First-principles data

LDA gives InScN2 [P3m1] (remark: doubtful) a mean electronic relative permittivity of 7.257.
PBEsol predicts that Na6OS5 [#157] ((0001) biaxial strain, ε = -1.5%) (remark: doubtful) has a mean electronic relative permittivity of 3.744 and a long-wavelength refractive index (mean over directions) of 1.935.